Crystal; Symmetry; Functional; Reflectivity (450 nm) [%]; Reflectivity (550 nm) [%]; Reflectivity (633 nm) [%]; Reflectivity (650 nm) [%]
Hf2Pt2Cu2InAl; P-4m2; r2SCAN; 39; 41; 54; 57
ordered Ta0.5Nb0.5Mo; P4/mmm; r2SCAN; 54; 51; 55; 57